Computed values

yttrium manganese telluride (Y2MnTe4) (Fd-3m) was studied in r2SCAN+rVV10, where its bulk modulus equals 46 GPa. holmium manganese boride (HoMnB4) (Pbam) was studied in DFT (r2SCAN), where its electrons per atom (filled shells, Ho 5d) equals 2.1, its band centre from the Fermi level (filled shells, Ho 5d) equals -4.27 eV, its electrons per atom (filled shells, Mn 3d) equals 5.7, its band centre from the Fermi level (filled shells, Mn 3d) equals -2.72 eV, its electrons per atom (filled shells, B 2p) equals 2.5 and its band centre from the Fermi level (filled shells, B 2p) equals -4.63 eV. Within r2SCAN+U, vanadium fluoride (V6F13) (P-1) is found to have an energy above hull of 66 meV/atom and a density of 3.43 g/cm³. Within DFT (r2SCAN), the Y-In-Ga compound YIn2Ga (P4/mmm) is found to have a colour CIELAB (L*) of 87, a colour CIELAB (a*) of -2, a colour CIELAB (b*) of 2 and a colour CIELAB (C*) of 3.